Formula & Space group & System & Method & Remark & Magnetization M [μ_B/atom] \\
\hline
FeRuAlP & Pmm2 & 2 + 2 superlattice & r2SCAN meta-GGA & doubtful & 0.28 \\
Mn2WCrO8 & Amm2 & (1+1) SL & r2SCAN+rVV10 & - & 0.83 \\
CoIr3 & I4/mmm & - & AM05 & - & 0.31 \\
CrSCl & - & two-dimensional crystal, bilayer, parallel stacking, Cl over Cl & rVV10 & - & 1.00 \\
LaYFe2C4 & P1 & 2 + 2 superlattice & GGA-PBEsol & doubtful & 0.09 \\
ErHCl & - & two-dimensional crystal & r2SCAN+D3(BJ) & - & 0.95 \\
VMoSe2Te2 & P3m1 & - & r2SCAN+rVV10 & - & 0.17 \\
Hf2Zr2MnFe3 & P4mm & 2 + 2 superlattice & BEEF-vdW & - & 0.00 \\
FeMnB & P4/mbm & (1+1) SL & r2SCAN meta-GGA & - & 1.38 \\
wolframite-type MoMnO4 & - & - & GGA-PBEsol & - & 0.83 \\
Pb2Co3Ba & P6/mmm & - & OFR2 & doubtful & 0.13 \\
TiHfBr3Cl3 & P31m & (3+3) SL & rev-vdW-DF2 & doubtful: differences from other cells or methods may come from unequal k-meshes, smearings or other settings & 0.04 \\